InBAl6N8 in P3m1 | PET-MAD-S 1.6 (machine-learned potential) | formation energy per atom: -1.2 eV/atom
LaTiPt2Ga in I-4m2 | r2SCAN+SOC | formation energy per atom: -1.0 eV/atom
PtSSe in P-3m1 | rVV10 | formation energy per atom: -0.4 eV/atom
Al7N2P4As in R3m | GGA-PBEsol | formation energy per atom: -0.5 eV/atom
Mg2STe in R3m | GGA-PBEsol | formation energy per atom: -1.1 eV/atom
K3La3S3Te2Se in Cm | HSE06 | formation energy per atom: -1.9 eV/atom
Ti3MoC2As2 in P3m1 | r²SCAN | formation energy per atom: -0.9 eV/atom
SrCa2NP in P4/mmm | mBEEF | formation energy per atom: -1.0 eV/atom
Ti4RhPd in P4/mmm | GGA-PBEsol | formation energy per atom: -0.5 eV/atom
Ge2BiAsSe5 in Cm | optB86b-vdW (remark: doubtful: it includes the strain energy of another functional's geometry) | formation energy per atom: -0.2 eV/atom
LaLuCu2O2Te2 in P4mm | GGA-PBEsol | formation energy per atom: -1.8 eV/atom
Ir2Ni4In2BC in I4/mmm | SOGGA | formation energy per atom: -0.1 eV/atom
CoNi2 in I4/mmm | HSE06 (remark: doubtful: it includes the strain energy of another functional's geometry) | formation energy per atom: -0.1 eV/atom
Tl2ZrCl4Br2 in C2/m | SOGGA (remark: doubtful: it includes the strain energy of another functional's geometry) | formation energy per atom: -1.4 eV/atom
CeNiO3 in R-3c | GGA-PBEsol | formation energy per atom: -2.3 eV/atom
Au8Sn in I4/mmm | r2SCAN+rVV10 | formation energy per atom: 0.0 eV/atom
MoVSe2Te2 in P3m1 | rVV10 | formation energy per atom: -0.4 eV/atom
Cs2CdZrO4 in I-4 | HSE06 | formation energy per atom: -2.1 eV/atom
Sr2Ge in Fm-3m | PET-OMAD-S (machine-learned potential) | formation energy per atom: -0.5 eV/atom
Nb6VAl in Pm-3 | rev-vdW-DF2 (remark: doubtful: it includes the strain energy of another functional's geometry) | formation energy per atom: -0.1 eV/atom
Mg3Cd2Se5 in I-4m2 | r²SCAN | formation energy per atom: -1.2 eV/atom
KNa2BN2 in I4/mmm | RPA@r2SCAN | formation energy per atom: -0.6 eV/atom
RuIr3 in I4/mmm | HSE06 | formation energy per atom: 0.0 eV/atom
Hg2Zn3S4Se in I-4m2 | GGA-PBEsol | formation energy per atom: -0.6 eV/atom